According to PBEsol, Ga2PAs (Pmn21) (+2.4% uniaxial strain along [010]) has a maximum first-shell Ga–neighbour separation r_max of 2.469 Å and a strain averaged over the two transverse directions of -0.563 %. At the PBE level, hexagonal CuGdSn (P63mc) (uniaxial strain ∥ [1-100]: +1%) shows a volume of 22.4 Å³/atom. According to PBEsol, a freestanding sheet of tantalum(IV) selenide has an electron work function of 4.70 eV. According to PBE, Sn2SSe (R-3m) (-1.5% biaxial strain in the (11-20) plane, other dimensions held) has a minimum optical phonon frequency ω_min at the Γ point (imaginary modes negative) of 29.52 cm⁻¹. According to HSEsol, a sheet of Pt3CdSe4 (remark: doubtful) has an ionisation energy of 6.23 eV. At the PBE0@PBE level, rhombohedral zinc silicon nitride (R3m) ((0001) in-plane biaxial strain of +0.5%) shows a calculated smallest valence-to-conduction band gap at the same k-point of 2.702 eV. According to PBE, SmFe2Pb2 (I4/mmm) has a magnetization M of 2.13 Bohr magnetons per atom. According to PET-OMAD-S (machine-learned potential), monoclinic Al2Ga2N3P (Pm) has a ΘD (elastic) of 545.1 K. According to PBE+U, Na3CoB3O7 (P-1) has a volume of 12.4 Å³/atom. At the HSE06@PBE level, tetragonal HgI4Zn (P-4m2) ((001) in-plane biaxial strain of -1.2%) shows a calculated smallest valence-to-conduction band gap at the same k-point of 2.506 eV. At the PBEsol level, rhombohedral AgMg (R-3m) shows a density of states N(E) averaged over approximately EF ± 0.2 eV of 0.317 states/eV per atom, a directionally averaged bare plasma frequency of 8.260 eV, a free-carrier plasma energy in the ab plane of 8.020 eV, an unscreened plasma frequency along c of 8.721 eV, a direction-averaged ρλ of 9.066 10⁻¹⁶ Ω m² and a resistivity–mean free path product in the basal plane of 9.152 10⁻¹⁶ Ω m². According to PBE, Na2H4NiSe2O10 (P-1) (+2% biaxial strain in the (100) plane) has a maximum first-shell Se–neighbour separation r_max of 1.703 Å and a (100) out-of-plane strain of -1.453 %. According to SevenNet-0+D3(BJ) (machine-learned potential), ScPb2BiO6 (Amm2) (remark: without LO-TO splitting) has a highest-frequency Γ mode without LO–TO splitting of 625 cm⁻¹. According to LDA, rhombohedral KS2Sb (R-3m) has a Hill shear modulus of 27.71 GPa, an E_VRH of 70.32 GPa, a C11 of 91.64 GPa, a C12 of 26.99 GPa and a C13 of 35.41 GPa. At the HSE06@PBE level, orthorhombic Ge3HfO8 (Immm) (uniaxial strain ∥ [010]: +0.75%) shows a calculated smallest valence-to-conduction band gap at the same k-point of 3.327 eV. According to r²SCAN+rVV10, hexagonal C2NbTa (P-6m2) (3 GPa) has an electronic DOS g(EF) of 0.340 states/eV per atom and an average Fermi velocity of 5.681 10⁵ m/s.